{"compound": "C4H12Si", "space_group": "Pnma", "method": "r²SCAN+D4", "hole conductivity effective mass (directional harmonic mean) [mₑ]": 2.237}
{"compound": "Ti5In4Ga", "space_group": "P4/mmm", "method": "MACE-MPA-0 (machine-learned potential)", "E_f [eV per atom]": -0.22}
{"compound": "sodium bismuth sulfide", "space_group": "I41/amd", "system": "+0.5% uniaxial strain along [110]", "method": "DFT (PBEsol)", "strain energy [meV/atom]": 0.120, "uniaxial stress (+ tensile, − compressive) [GPa]": 0.359}
{"compound": "Co3Pt5", "space_group": "P4/mmm", "method": "MACE-MPA-0 (machine-learned potential)", "remark": "without LO-TO splitting", "top zone-centre optical mode [cm⁻¹]": 222}
{"compound": "CH8N4O4Te", "space_group": "P-1", "system": "-1% biaxial strain in the (100) plane", "method": "SevenNet-0+D3(BJ) (machine-learned potential)", "average volume per atom [Å³ per atom]": 9.4}
{"compound": "C19Cr2Fe3O19Sb2", "space_group": "P-1", "system": "-3% uniaxial strain along [010]", "method": "DFT-LDA", "remark": "doubtful", "hole conductivity effective mass (directional harmonic mean) [mₑ]": 3.944}
{"compound": "Mn4HgO5", "space_group": "I4/m", "system": "on the lattice of Cd4HgO5", "method": "DFT (PBEsol)", "mean nearest-neighbour distance [angstrom]": 2.032, "mean distance d_avg of the 6 nearest atoms from the Mn site [angstrom]": 2.336}
{"compound": "Si5Sn", "space_group": "Cmmm", "method": "MACE-MPA-0 (machine-learned potential)", "remark": "doubtful: it relaxed to a cell whose proportions differ from the given one's by over 8%", "lowest optical phonon frequency at Γ (imaginary shown as negative) [cm⁻¹]": -94.41}
{"compound": "Hf4NbC4", "space_group": "I4/m", "system": "-3% biaxial strain in the (001) plane, other dimensions held", "method": "TPSS", "density of states within about 0.2 eV of the Fermi energy [states/eV per atom]": 0.448}
{"compound": "Sr3Li2Fe2O5Se2", "space_group": "I4/mmm", "method": "DFT (PBEsol)", "net spin moment [μB per atom]": 0.56}
{"compound": "D022 vanadium trialuminide", "space_group": "I4/mmm", "system": "+1.2% shear strain between [100] and [001]", "method": "optB88-vdW", "calculated energy band gap [eV]": 0.00}
{"compound": "LiAgNaTaTe4", "space_group": "P222", "system": "on the lattice of LiAgCuTaTe4", "method": "DFT (PBEsol)", "calculated energy band gap [eV]": 0.52}
{"compound": "BAl2P2As", "space_group": "P3m1", "method": "DFT (PBEsol)", "remark": "doubtful", "effective mass of electrons [mₑ]": 0.31}
{"compound": "Fe5Si", "space_group": "P-3m1", "system": "+0.5% biaxial strain in the (0001) plane", "method": "DFT (PBEsol)", "out-of-plane strain ε⊥ for the (0001) orientation [%]": -0.307}
{"compound": "La2Ni2Ag", "space_group": "Cmmm", "method": "DFT (PBEsol)", "E_f [eV per atom]": -0.32}
{"compound": "Hf5Mn4Cu", "space_group": "P4/mmm", "system": "-1.2% uniaxial strain along [110]", "method": "hybrid DFT (HSE06)", "calculated energy band gap [eV]": 0.00}
{"compound": "Fe3Mn2", "space_group": "I4/mmm", "method": "MN15-L", "density of states within about 0.2 eV of the Fermi energy [states/eV per atom]": 0.987, "spin polarization near EF [%]": -49.14, "largest local magnetic moment (spin contribution) [Bohr magnetons]": 3.340}
{"compound": "rhombohedral selenium", "space_group": "R-3", "method": "PBEsol+D3+SOC", "hole conductivity effective mass (directional harmonic mean) [mₑ]": 1.202, "experiment": "Se (trigonal, P3121): hole mass 1.4 m_e (density-of-states)"}
{"compound": "TiNbBi", "space_group": "P4/nmm", "method": "HISS", "calculated energy band gap [eV]": 0.00}
{"compound": "ZnIrF6", "space_group": "P-31c", "method": "HISS", "largest local magnetic moment (spin contribution) [Bohr magnetons]": 0.655}
{"compound": "ordered Ta0.25Nb0.75As", "space_group": "P21/m", "system": "at 3 GPa", "method": "DFT (PBEsol)", "average volume per atom [Å³ per atom]": 17.2}
{"compound": "Rb2MgMnF6", "space_group": "P4/mmm", "system": "+0.5% biaxial strain in the (001) plane", "method": "LDA+U", "remark": "not the ground state", "largest local magnetic moment (spin contribution) [Bohr magnetons]": 4.548}
{"compound": "Ca2RuCu3O6", "space_group": "C2/m", "method": "DFT (r2SCAN)", "average volume per atom [Å³ per atom]": 13.9}
{"compound": "barium aluminum niobate", "space_group": "Fm-3m", "system": "-1% biaxial strain in the (111) plane", "method": "hybrid DFT (HSE06)", "average volume per atom [Å³ per atom]": 12.4}